{"compound": "ZnPb3STeSe2", "space_group": "Amm2", "method": "PBEsol", "remark": "doubtful: the gap is so narrow that the bands may be inverted", "conduction-band effective mass [mₑ]": 0.20}
{"compound": "Cs3KAc4Cl16", "space_group": "R-3m", "method": "r2SCAN", "conduction-band effective mass [mₑ]": 1.04}